DFT results

With DFT (r2SCAN), we obtain for Sn2GeSi [Pmm2] (-0.75% biaxial strain in the (001) plane) a N(E) within ~0.2 eV of E_F of 0.034 states/eV per atom, a strain energy per atom of 1.006 meV per atom and a half-trace of the in-plane stress tensor (compression negative) of -0.780 GPa.
With hybrid DFT (HSE06), we obtain for HfTiMoPd [P4mm, No. 99] a N(E) within ~0.2 eV of E_F of 0.533 states/eV per atom and a mean Fermi speed of 4.484 10⁵ m/s.
Calculations on Hf2Nb2Cu [I4/mmm, No. 139] with DFT (PBEsol) yield a N(E) within ~0.2 eV of E_F of 0.981 states/eV per atom, a G_H of 52.64 GPa, a Hill-averaged Young's modulus of 140.8 GPa, a single-crystal elastic constant C11 of 223.8 GPa, a single-crystal elastic constant C12 of 113.2 GPa and a single-crystal elastic constant C13 of 114.2 GPa.
With DFT (r2SCAN), we obtain for Zr4CN2 [I4/mmm, No. 139] a N(E) within ~0.2 eV of E_F of 0.493 states/eV per atom.
Calculations on Zr4P2Se3S [Pm] (-2.25% uniaxial strain along [100]) with rVV10 (remark: doubtful) yield a N(E) within ~0.2 eV of E_F of 0.362 states/eV per atom.
With MS1, we obtain for RuPtO4 [Cmmm, No. 65] (-1.2% biaxial strain in the (001) plane) a N(E) within ~0.2 eV of E_F of 0.562 states/eV per atom, a strain energy per atom of 4.728 meV per atom and a half-trace of the in-plane stress tensor (compression negative) of -5.372 GPa.
Calculations on Ru5Ni [P-6m2, No. 187] (at 20 GPa) with r2SCAN+rVV10 yield a N(E) within ~0.2 eV of E_F of 0.842 states/eV per atom.
With DFT-LDA, we obtain for VWRhAg [Pmmm, No. 47] a N(E) within ~0.2 eV of E_F of 0.778 states/eV per atom and a mean Fermi speed of 3.834 10⁵ m/s.
Calculations on Cd4Bi [P-3m1, No. 164] with DFT (r2SCAN) yield a N(E) within ~0.2 eV of E_F of 0.373 states/eV per atom.
With DFT (PBEsol), we obtain for PbSi3CGe3 [R3m, No. 160] a N(E) within ~0.2 eV of E_F of 0.054 states/eV per atom.
With r2SCAN-L, we obtain for VPtS3Te [P3m1, No. 156] a N(E) within ~0.2 eV of E_F of 0.459 states/eV per atom, a spin polarization P close to the Fermi level of 84.48 % and a largest single-site spin moment (m_max) of 1.408 Bohr magnetons.
Calculations on ZrNbAs [I4/mmm, No. 139] (+1.6% biaxial strain in the (001) plane) with HISS yield a N(E) within ~0.2 eV of E_F of 0.437 states/eV per atom, a strain energy per atom of 10.14 meV per atom and a half-trace of the in-plane stress tensor (compression negative) of 5.239 GPa.